Relaxed structures from a DFT study of Cu on Ga's site next to S on As's site in GaAs (F-43m)

They can include metastable forms, forms that only their symmetry keeps from distorting, and reference structures, such as a clean host or a free molecule. Many lattices were held, and may come from another functional. Learned potentials proposed many of the starting structures, and made any amorphous part.

A supercell with the defect (31 As, 1 Cu, 31 Ga and 1 S atoms, charge -1), relaxed in r2SCAN:
64
Lattice="0 0 -11.3358 11.3362 0 0 0 -11.3362 0" pbc="T T T"
Ga 2.804 -8.523 -11.273
Ga 8.522 -2.804 -11.273
As 1.354 -9.989 -10.01
As 9.989 -1.355 -10.009
As 7.099 -9.926 -9.917
As 4.255 -7.076 -9.915
As 9.924 -7.101 -9.917
As 7.076 -4.255 -9.916
As 1.387 -4.22 -9.931
As 4.219 -1.387 -9.932
Ga 2.787 -11.263 -8.536
Ga 0.049 -8.542 -8.546
Ga 5.674 -8.506 -8.505
Ga 2.826 -5.65 -8.515
Ga 8.506 -5.673 -8.506
Ga 5.65 -2.825 -8.515
Ga 11.264 -2.787 -8.535
Ga 8.541 -0.05 -8.545
As 4.25 -9.92 -7.083
As 9.917 -9.918 -7.109
As 1.415 -7.084 -7.085
As 7.087 -7.086 -7.083
As 9.92 -4.251 -7.083
As 4.241 -4.24 -7.083
As 1.405 -1.404 -7.117
As 7.083 -1.414 -7.085
Ga 5.665 -11.323 -5.667
Ga 11.331 -11.331 -5.688
Ga 2.834 -8.51 -5.656
Ga 8.509 -8.505 -5.671
Ga 5.665 -5.664 -5.67
Ga 11.325 -5.663 -5.667
Ga 2.812 -2.811 -5.689
Ga 8.509 -2.835 -5.655
As 1.39 -9.927 -4.228
As 7.086 -9.922 -4.249
As 4.252 -7.087 -4.242
As 9.928 -7.087 -4.246
As 7.087 -4.253 -4.239
As 1.428 -4.242 -4.246
As 4.244 -1.428 -4.245
As 9.926 -1.389 -4.228
Ga 8.53 -11.271 -2.791
Ga 5.663 -8.514 -2.826
Ga 11.274 -8.533 -2.788
Ga 2.822 -5.682 -2.824
Ga 8.516 -5.665 -2.825
Ga 0.013 -2.824 -2.83
Ga 5.682 -2.823 -2.822
Ga 2.825 -0.014 -2.83
As 4.227 -9.932 -1.391
As 1.419 -7.111 -1.413
As 7.1 -7.1 -1.402
As 4.248 -4.248 -1.426
As 9.931 -4.228 -1.391
S 1.439 -1.439 -1.435
As 7.111 -1.418 -1.414
As 10.007 -10.009 -1.345
Cu 0.081 -0.083 -0.083
Ga 8.554 -8.557 -0.033
Ga 0.005 -5.686 -0.004
Ga 5.672 -5.672 0
Ga 2.822 -2.823 -0.024
Ga 5.684 -0.006 -0.005

A supercell with the defect (31 As, 1 Cu, 31 Ga and 1 S atoms, charge -1), relaxed in HSE06:
64
Lattice="0 0 -11.3358 11.3362 0 0 0 -11.3362 0" pbc="T T T"
Ga 2.804 -8.52 -11.272
Ga 5.672 -5.671 -11.334
Ga 8.52 -2.803 -11.273
As 1.361 -9.979 -10
As 9.98 -1.36 -10
As 7.099 -9.922 -9.917
As 4.256 -7.075 -9.915
As 9.92 -7.1 -9.917
As 7.076 -4.255 -9.916
As 1.388 -4.22 -9.93
As 4.219 -1.389 -9.931
Ga 2.789 -11.263 -8.533
Ga 0.046 -8.541 -8.544
Ga 5.672 -8.506 -8.504
Ga 2.827 -5.652 -8.514
Ga 8.505 -5.672 -8.503
Ga 5.652 -2.826 -8.514
Ga 11.263 -2.789 -8.533
Ga 8.542 -0.046 -8.544
As 4.252 -9.921 -7.081
As 9.916 -9.916 -7.104
As 1.413 -7.085 -7.087
As 7.086 -7.086 -7.083
As 9.921 -4.253 -7.08
As 4.241 -4.241 -7.083
As 1.404 -1.404 -7.116
As 7.085 -1.414 -7.087
Ga 5.668 -11.328 -5.667
Ga 11.332 -11.332 -5.685
Ga 2.833 -8.511 -5.658
Ga 8.506 -8.505 -5.668
Ga 5.666 -5.665 -5.669
Ga 11.328 -5.667 -5.667
Ga 2.812 -2.812 -5.69
Ga 8.51 -2.834 -5.658
As 1.391 -9.927 -4.227
As 7.085 -9.925 -4.249
As 4.251 -7.087 -4.244
As 9.926 -7.085 -4.247
As 7.087 -4.251 -4.242
As 1.429 -4.246 -4.249
As 4.246 -1.429 -4.249
As 9.925 -1.391 -4.228
Ga 8.53 -11.272 -2.79
Ga 5.662 -8.514 -2.827
Ga 11.273 -8.531 -2.789
Ga 2.824 -5.682 -2.824
Ga 8.515 -5.663 -2.826
Ga 0.015 -2.829 -2.833
Ga 5.682 -2.824 -2.823
Ga 2.83 -0.015 -2.833
S 1.46 -1.46 -1.458
As 4.227 -9.93 -1.39
As 1.417 -7.108 -1.413
As 7.095 -7.095 -1.406
As 4.25 -4.25 -1.426
As 9.93 -4.226 -1.39
As 7.108 -1.417 -1.414
As 9.998 -9.999 -1.349
Cu 0.084 -0.084 -0.079
Ga 8.549 -8.55 -0.037
Ga 0.003 -5.684 -0.001
Ga 2.826 -2.827 -0.024
Ga 5.684 -0.004 -0.002

A supercell with the defect (31 As, 1 Cu, 31 Ga and 1 S atoms, charge -1), relaxed in PBEsol:
64
Lattice="0 0 -11.3358 11.3362 0 0 0 -11.3362 0" pbc="T T T"
Ga 2.803 -8.522 -11.269
Ga 8.523 -2.802 -11.269
As 1.341 -9.999 -10.024
As 9.999 -1.341 -10.025
As 7.099 -9.924 -9.916
As 4.253 -7.075 -9.913
As 9.921 -7.101 -9.915
As 7.075 -4.253 -9.913
As 1.384 -4.217 -9.931
As 4.215 -1.384 -9.932
Ga 2.784 -11.257 -8.539
Ga 0.048 -8.546 -8.548
Ga 5.672 -8.504 -8.503
Ga 8.504 -5.671 -8.503
Ga 2.825 -5.648 -8.514
Ga 5.648 -2.824 -8.515
Ga 11.258 -2.784 -8.539
Ga 8.546 -0.048 -8.548
As 4.25 -9.92 -7.083
As 9.914 -9.914 -7.107
As 1.413 -7.085 -7.088
As 7.086 -7.087 -7.081
As 4.24 -4.24 -7.082
As 9.92 -4.249 -7.083
As 1.402 -1.402 -7.122
As 7.085 -1.413 -7.088
Ga 5.666 -11.324 -5.666
Ga 11.331 -11.331 -5.688
Ga 2.836 -8.508 -5.656
Ga 8.506 -8.505 -5.664
Ga 5.665 -5.665 -5.668
Ga 11.324 -5.665 -5.666
Ga 2.81 -2.809 -5.692
Ga 8.508 -2.835 -5.656
As 1.387 -9.924 -4.229
As 7.089 -9.929 -4.242
As 4.253 -7.087 -4.239
As 9.93 -7.089 -4.241
As 7.086 -4.253 -4.239
As 1.429 -4.242 -4.248
As 4.243 -1.429 -4.248
As 9.924 -1.388 -4.229
Ga 8.536 -11.273 -2.783
Ga 5.665 -8.516 -2.825
Ga 11.273 -8.537 -2.782
Ga 2.822 -5.681 -2.823
Ga 8.517 -5.664 -2.824
Ga 0.014 -2.823 -2.83
Ga 5.68 -2.823 -2.823
Ga 2.824 -0.014 -2.831
As 4.225 -9.93 -1.389
As 1.418 -7.112 -1.413
As 7.102 -7.102 -1.401
As 4.247 -4.248 -1.426
As 9.93 -4.226 -1.388
S 1.435 -1.435 -1.435
As 7.111 -1.42 -1.414
As 10.022 -10.023 -1.325
Cu 0.112 -0.111 -0.106
Ga 8.557 -8.558 -0.033
Ga 0.004 -5.686 -0.003
Ga 5.672 -5.671 0.001
Ga 2.819 -2.82 -0.027
Ga 5.684 -0.005 -0.004

A supercell with the defect (31 As, 1 Cu, 31 Ga and 1 S atoms, charge -1), relaxed in RPBE:
64
Lattice="0 0 -11.3358 11.3362 0 0 0 -11.3362 0" pbc="T T T"
Ga 2.803 -8.52 -11.265
Ga 8.52 -2.801 -11.267
As 1.339 -9.999 -10.025
As 9.999 -1.339 -10.024
As 7.097 -9.923 -9.911
As 4.254 -7.074 -9.91
As 9.92 -7.099 -9.913
As 7.073 -4.252 -9.912
As 1.381 -4.217 -9.929
As 4.215 -1.382 -9.93
Ga 2.783 -11.254 -8.538
Ga 0.049 -8.545 -8.548
Ga 5.67 -8.504 -8.5
Ga 8.503 -5.669 -8.502
Ga 2.822 -5.646 -8.514
Ga 5.645 -2.822 -8.515
Ga 11.254 -2.784 -8.537
Ga 8.546 -0.049 -8.547
As 4.248 -9.92 -7.08
As 9.913 -9.912 -7.108
As 1.414 -7.086 -7.088
As 7.086 -7.085 -7.081
As 4.239 -4.239 -7.081
As 9.919 -4.249 -7.08
As 1.403 -1.403 -7.124
As 7.086 -1.415 -7.089
Ga 5.668 -11.326 -5.669
Ga 11.331 -11.33 -5.691
Ga 2.833 -8.507 -5.653
Ga 8.507 -8.501 -5.665
Ga 5.664 -5.664 -5.668
Ga 11.327 -5.667 -5.668
Ga 2.809 -2.808 -5.692
Ga 8.507 -2.834 -5.653
As 4.248 -1.431 -4.25
As 1.385 -9.923 -4.229
As 7.086 -9.923 -4.248
As 4.253 -7.085 -4.238
As 9.93 -7.086 -4.241
As 7.086 -4.254 -4.237
As 1.43 -4.245 -4.25
As 9.921 -1.383 -4.229
Ga 8.531 -11.265 -2.786
Ga 5.662 -8.515 -2.823
Ga 11.269 -8.536 -2.78
Ga 2.822 -5.68 -2.821
Ga 8.516 -5.663 -2.822
Ga 0.008 -2.828 -2.838
Ga 5.68 -2.824 -2.82
Ga 2.83 -0.01 -2.838
S 1.454 -1.454 -1.454
As 4.225 -9.928 -1.387
As 1.419 -7.113 -1.413
As 7.104 -7.105 -1.401
As 4.252 -4.253 -1.421
As 9.928 -4.225 -1.387
As 7.112 -1.418 -1.416
As 10.019 -10.022 -1.324
Cu 0.122 -0.123 -0.119
Ga 8.556 -8.559 -0.03
Ga 0.003 -5.687 -0.003
Ga 5.676 -5.676 0.001
Ga 2.824 -2.826 -0.022
Ga 5.686 -0.005 -0.004
